Simulation summary

## Ti2CN (#166)
DFT-r2SCAN results
cell volume per atom: 9.8 Å3/atom

## Pd4Fe3 (#139)
DFT-r2SCAN results
cell volume per atom: 13.9 Å3/atom